Formula, Symmetry, System, Theory, Remark, Result
hexagonal LaYH6O6, P-6, -, r²SCAN, -, calculated band gap 4.59 eV
cubic CuTe(110) surface, Fm-3m, film 3.8 angstroms in thickness, LDA, -, electronic density of states near the Fermi level (within about 0.2 eV) 1.100 states/eV per atom
rhombohedral Al2NP, R3m, "neutral phosphorus-on-aluminum antisite defect (4-fold site), 28-atom supercell, elemental reference states", PBE, doubtful: it includes the strain energy of another functional's geometry, formation energy E_f 1.90 eV
rhombohedral Al2CS, R3m, "nitrogen incorporated on the carbon sublattice, -3.6% biaxial strain in the (0001) plane (indexed on the ordered cell), 1 in 7", PET-OMat-S+D3(BJ) (machine-learned potential), -, ΔE_sub -2.51 eV